Crystal & Space group & System & Method & Result \\
\hline
tetragonal cobalt rhodium zinc boride CoRh₁₈Zn₁₀B₈ & #127 & Hᵢ & DFT-r2SCAN & binding energy of a single interstitial H atom -0.24 eV; relaxation volume of one H interstitial 3.4 Å^3; H-induced change in net cell magnetic moment (one atom added) 0.10 Bohr magnetons \\
cubic Sr₁₆Al₂₄O₄₈Se₃Br & #216 & - & DFT-r2SCAN & magnetic moment per atom 0.0 μ_B/atom \\
C15 Laves phase BaPd₂ & #227 & (100) face & DFT-r2SCAN & electron work function 2.7 eV \\
tetragonal calcium platinum phosphide CaPtP & #109 & - & DFT-r2SCAN & weighted surface energy γ̄ (Wulff shape) 1.00 J/m^2; relative area of the most exposed facet family in the Wulff construction 58 %; equilibrium morphology flatness 1; Wulff shape elongation 1.18; sphericity of the Wulff shape 0.93; 5 nm particle formation energy -1.117 eV atom⁻¹ \\
CuPtAsSe2 & Cmc21 & (150) surface & DFT-r2SCAN & specific surface energy 0.6 J/m^2 \\
orthorhombic titanium aluminum nitride Ti₃AlN & #63 & - & DFT (LDA) & computed band gap 0.0 eV \\
hexagonal Sc₂AsSe & #194 & - & DFT-r2SCAN & ρ_calc 4.91 g/cm3; formation energy ΔE_cp relative to the most competing phases -12 meV/atom; E_coh 5.13 eV atom⁻¹; density of states at the Fermi level 0.53 per eV per atom \\
tetragonal Sc-In-Sn compound Sc₂InSn₃ & #141 & - & DFT-r2SCAN & ρ_calc 6.68 g/cm3; formation energy ΔE_cp relative to the most competing phases -5 meV/atom; E_coh 3.86 eV atom⁻¹; density of states at the Fermi level 0.41 per eV per atom \\